First-principles data

| Crystal | Space group | Case | observed | Method | Remark | Calculated electronic band gap [eV] |
|---|---|---|---|---|---|---|
| V11Cr | Cmmm | (010) surface, 12.5 Å film | - | HSE06 | - | 0.00 |
| (010)-oriented ordered Sc2S0.5Te2.5 surface | C2/m, no. 12 | 7.8 Å film | - | PBEsol | doubtful: the gap is so narrow that the bands may be crossed or inverted | 0.12 |
| (010)-oriented FeSrN2 surface | P2_1/c, no. 14 | 15.3 Å film | - | HSE06 | - | 0.00 |
| Sc6Fe3Zn3BC2 | C2/m | - | - | PBEsol+DMFT | - | 0.00 |
| LuInO3 | Cmcm, no. 63 | - | - | HSE06 | - | 4.14 |
| (001)-oriented Al surface | P4_132, no. 213 | 10.4 Å film | bulk Al (phase not stated): band gap = 0 eV (a metal, no gap) | r²SCAN+D4 | - | 0.00 |
| (010)-oriented Zn2SnRb2Te4 surface | C2/m, no. 12 | 4.4 Å film | - | HSE06 | - | 2.07 |
| (001)-oriented Pd4Te surface | P-42_1c, no. 114 | 14.4 Å film | - | PBEsol | - | 0.00 |
| Y3Au2Zn | P4/mmm | (110) surface, 12.6 Å film | - | r2SCAN | - | 0.00 |
| (010)-oriented SnNiCuAg surface | Ama2, no. 40 | 8.9 Å film | - | r2SCAN | - | 0.00 |
| (001)-oriented NdAsO4 surface | I4_1/a, no. 88 | 5.7 Å film | - | N12-SX | - | 4.72 |
| InSe2 | C2/m | sheet, 2 layers | - | HSE03 | - | 0.96 |
| ordered Si0.5Ge0.5C | Cm, no. 8 | - | - | GFN1-xTB (tight binding) | - | 2.65 |
| (100)-oriented AuIrLa3 surface | Cmcm, no. 63 | 8.3 Å film | - | r2SCAN | - | 0.00 |
| ScGaN2 | C2/m | (010) surface, 4.6 Å film | - | HSE06 | doubtful: the cell's symmetry or starting geometry may have kept it from a lower structure | 0.41 |
| (110)-oriented Ga4Ir2Sc3 surface | C2/m, no. 12 | 7.8 Å film | - | HSE06 | - | 0.00 |